r²SCAN+U predicts that ZnNiRhO4 in Imma, No. 74 has a ρλ product along the least favorable axis of 42.4 ×10⁻¹⁶ Ω m² and a charge-current spin polarization P_j of 100 %.
r²SCAN gives TiVGeC in P-3m1, No. 164 a ρλ product along the least favorable axis of 30.3 ×10⁻¹⁶ Ω m².
r²SCAN gives ordered Hf0.25Zr0.75As0.5P0.5 in P3m1, No. 156 a ρλ product along the least favorable axis of 44.5 ×10⁻¹⁶ Ω m².
r²SCAN predicts that Nb3VMn4 in P4/mmm, No. 123 has a ρλ product along the least favorable axis of 18.5 ×10⁻¹⁶ Ω m² and a charge-current spin polarization P_j of -3 %.
r²SCAN gives La3AgAu3 in Imm2, No. 44 a ρλ product along the least favorable axis of 33.6 ×10⁻¹⁶ Ω m².
r²SCAN predicts that Sr2AlSn2 in Ibam, No. 72 has a ρλ product along the least favorable axis of 100 ×10⁻¹⁶ Ω m².
r²SCAN predicts that Pd4AuSb in C2/m, No. 12 has a ρλ product along the least favorable axis of 15.0 ×10⁻¹⁶ Ω m².
r²SCAN+rVV10 predicts that Ba6BiSe2I3 in C2/m, No. 12 has a ρλ product along the least favorable axis of 37.4 ×10⁻¹⁶ Ω m².